Calculated properties

* the gas-phase dissociation Co(CO)2(NO)(OH2) → Co(CO)2(OH2) + NO: CCSD(T)//ωB97X-D3(BJ) (remark: not checked against measurements; some of this molecule's thresholds have a large triples correction; spin-contaminated) BDE at 0 K 2.12 eV
* the gas-phase dissociation Co(MeCp)H → CoH + MeCp: CCSD(T)//ωB97X-D3(BJ) (remark: not checked against measurements; spin-contaminated) BDE at 0 K 3.62 eV
* the gas-phase dissociation MgH(NEt2) → MgH + NEt2: PBE0-D3(BJ)//ωB97X-D3(BJ) (remark: not checked against measurements) BDE at 0 K 2.85 eV
* gas-phase dissociation As(NH2)(NHtBu)2 → As(NHtBu)2 + NH2: r2SCAN-D4//ωB97X-D3(BJ) (remark: not checked against measurements) BDE at 0 K 2.73 eV
* gas-phase dissociation BMe2(NHtBu) → BMe2 + NHtBu: CCSD(T)//ωB97X-D3(BJ) (remark: not checked against measurements) BDE at 0 K 5.54 eV
* the gas-phase dissociation ZrH(vinyl)3 → ZrH(vinyl)2 + C2H3: CCSD(T)//ωB97X-D3(BJ) (remark: not checked against measurements) BDE at 0 K 3.50 eV
* gas-phase dissociation BMe2(NEt2) → BMe(NEt2) + CH3: CCSD(T)//ωB97X-D3(BJ) (remark: not checked against measurements) BDE at 0 K 4.35 eV
* gas-phase dissociation Zr(vinyl)(NMe2)3 → Zr(vinyl)(NMe2)2 + NMe2: PBE0-D3(BJ)//ωB97X-D3(BJ) (remark: not checked against measurements) BDE at 0 K 3.64 eV
* gas-phase dissociation SeCl(OSiMe3) → Se(OSiMe3) + Cl: r2SCAN-D4//ωB97X-D3(BJ) (remark: not checked against measurements) BDE at 0 K 2.69 eV
* Co(SiH3)(CO)3(g) dissociating to Co(SiH3)(CO)2(g) and CO(g): CCSD(T)//ωB97X-D3(BJ) (remark: not checked against measurements; some of this molecule's thresholds have a large triples correction; a ground state's spin is unsure) BDE at 0 K 2.22 eV
* gas-phase dissociation Sc(NEtMe)2(OH) → Sc(NEtMe)(OH) + NEtMe: B2GP-PLYP-D3(BJ)//ωB97X-D3(BJ) (remark: not checked against measurements) BDE at 0 K 3.78 eV